Simulation summary

At the transition-state theory on optB88-vdW//r²SCAN+rVV10 level, the reaction HfCl4 → HfCl3* + Cl* at a full inhibitor layer of butanoic acid (bound by nPrCOOH → C4H7O* + O* + ½ H2; 4.0 per nm²), less one molecule per cell, on clean W(110) surface (in-plane cell area 1.48 nm², pressure of the gas 10 Pa) (remark: not checked against measurements; from a constrained structure, not a true saddle; the inhibitors move aside, over an unknown barrier; with estimated vibrations) shows a log10 of the back-reaction rate constant in s⁻¹ at 250 °C of 12.5 and a log10 of forward reaction events per site per second at 250 °C, disregarding the reverse reaction of 4.1. At the harmonic transition-state theory on optB88-vdW//rev-vdW-DF2 level, the bond scission of adsorbed BF2 that gives BF* and F* on rhodium (211) (remark: the same calculation in rev-vdW-DF2 missed its lab check on barriers) shows a log10(kf/s⁻¹) at 200 °C of 3.8, a log10(kf/s⁻¹) at 300 °C of 5.3, a log10(kf/s⁻¹) at 400 °C of 6.4 and a common logarithm of the rate constant of the back reaction in s⁻¹ per site, at 300 °C and unit coverages of 5.4. At the HSE06 on r²SCAN geometries level, an O atom (bonded to 2 In, 1 Ga and 1 Zn; 3.03 Å from the defect) at an O vacancy holding one H (charge -1; as H on metal; the missing O was bonded to 1 In, 1 Ga and 2 Zn; nearest metals Ga at 1.7 Å, Zn at 1.9 Å, In at 2.4 Å, Zn at 2.5 Å and Ga at 3.5 Å) in melt-quenched amorphous InGaZnO4 (quench rate 3 K/ps) (remark: such values missed their lab check; a learned potential made the glass; it may ionize in a larger cell; metals trap two of the electrons, and in HSE06 such forms are almost never as stable as charge +1) shows a ¹⁷O quadrupole coupling C_Q (eQV_zz/h) of -2.21 MHz. At the optB88-vdW//r²SCAN+rVV10 level, the reaction [C8H17S]* + MoCl5 → Cl* + [C8H17S]MoCl4 at a full inhibitor layer of 1-octanethiol (bound by OctSH + OH* → C8H17S* + H2O; 4.5 per nm²) on a-Al2O3 slab with 7.2 surface OH per nm² (1.11 nm² supercell) (remark: not checked against measurements; one patch of a glass that a learned potential made; the separated products may be too high; the slab has a lower form) shows a reaction energy including product desorption, relative to the separated reactants of 0.22 eV. At the r²SCAN+rVV10 level, fluorinated monoclinic HfO2(001), with 7.6 bridging F per nm², after replacing 0.9 O per nm² by 2 F each (1.05 nm² cell) (remark: a rebuilt layer, which a real surface needn't reach; the starting surface has a lower form) shows a broken back-bond count per simulation cell of 2. At the RPA@PBEsol//r²SCAN+rVV10 level, amorphous SiO2 bearing 4.1 OH per nm², with adsorbed CO (molecularly adsorbed at 0.69 per nm²) (remark: the same calculation in CCSD(T)-corrected RPA+rSE missed its lab check; one small patch, and a learned potential made the glass; the surface is metastable, as it has a lower form) shows an adsorption energy E_ads (negative = exothermic) of -0.22 eV. At the PBEsol on r²SCAN geometries level, N-site Al (Al_N) in dititanium nitride (P42/mnm) (remark: not checked against measurements) shows a heat of solution of aluminum (references: bulk Al, N2) of 7.93 eV. According to HSE06 on r²SCAN geometries, 3C-SiC:As (F-43m, [As] = 1.8×10²¹ cm⁻³, 3.7% of Si sites) (periodically doped with neutral impurities, r2SCAN cell parameters from before doping, excluding SOC) (remark: not checked against measurements) has a Fermi velocity relative to that of the undoped band, corrected for supercell zone folding of 1.01, a spectral weight of the unfolded band at the Fermi surface of 99 %, a relative As weight in the band's Fermi-surface states of 4.6 % and a projected weight of the undoped band on the atom to be replaced, at the Fermi surface of 2.5 %. At the r²SCAN on r²SCAN+rVV10 geometries level, a Cl atom (in Cl2MoO2; bonded to Mo, and to Al of the surface) of reacted MoO2Cl2 (split into ClMo (on Al), 2 × O (on Al) and Cl (on Al)) on clean Al(111) surface (adsorbed at an areal density of 0.91/nm²) (remark: other products may be lower) shows an atoms-in-molecules (AIM) charge on Cl in the ground state of -0.79 e, a Bader charge on core-ionised Cl, counting the hole's positive charge of -0.07 e and a Bader electrons gained by the adsorbate upon core-hole creation (overestimates the charge transfer) of 0.59. At the vdW-DF2 level, HfBr4 adsorbed on Ru(0001), with a quarter layer of O in hcp hollows (2×2) (coverage 0.99 per nm², intact) (remark: partly dissociated, with a bond stretched by over 18%; a bond of the surface opens) shows a d_min(Hf_ads-O_surf) of 1.94 angstrom. At the harmonic transition-state theory on rev-vdW-DF2 level, the reaction TiCl4* → TiCl3* + Cl* on Si-terminated C54-TiSi2(111) precovered with 5.9 Cl per nm² (surface cell area 1.36 nm²) (remark: this method missed its lab check on clean surfaces' barriers; the surface itself rearranges; the layer rearranges into a higher form than its reference, and a lower one may exist; may be too fast, as any rise to the separated fragments isn't counted) shows a log10(kf/s⁻¹) at 200 °C of 6.1, a log10(kf/s⁻¹) at 300 °C of 7.3 and a log10(kf/s⁻¹) at 400 °C of 8.2. According to HSE06 on r²SCAN+rVV10 geometries, vacancy-compensated Sr-doped Pca2₁ HfO2, Sr on 3.12% of cation sites and vacancies on 1.56% of O sites ((001) film, equibiaxial strain +1%, one SQS realization (Hf31SrO63), lowest unconstrained path found for polarization switching in 32 f.u.) has a calculated Eg (at the transition state) of 5.18 eV. According to r²SCAN+rVV10, one Na atom on free-standing pristine monolayer 1H-MoS2, at 4% biaxial tension (at the transition state for passing through) has an E_def of the sheet of 5.18 eV. At the r²SCAN+rVV10 level, W-site Mn (Mn_W) in 2H-tungsten disulfide (P63/mmc) shows a nearest-neighbor Mn-S distance (charge state 0) of 2.29 angstrom, a distance of the Mn atom from the lattice site, charge 0 of 0.12 angstrom, a nearest-neighbor Mn-S distance (charge state -1) of 2.30 angstrom, a distance of the Mn atom from the lattice site, charge -1 of 0.12 angstrom, a nearest-neighbor Mn-S distance (charge state -2) of 2.27 angstrom and a distance of the Mn atom from the lattice site, charge -2 of 0.24 angstrom. At the ωB97M-V//r²SCAN+rVV10 level, CO adsorbed at the bare (101) facet of anatase-phase TiO2 (molecularly adsorbed at 0.86 per nm²) shows an adsorption energy E_ads (negative = exothermic) of -0.46 eV. At the rev-vdW-DF2 level, adsorbed PtCl2(CO)2 on the Si-terminated (011) facet of PtSi (axes chosen so that b < a < c) (remark: this method missed its lab check; a pose with a barely broken bond is lower; some starts fell apart, so it may be short-lived) shows an E_ads (negative if bound) of -1.77 eV and a formation energy relative to Pt(s), CH4(g), H2O(g), HCl(g) and H2(g) of 2.60 eV.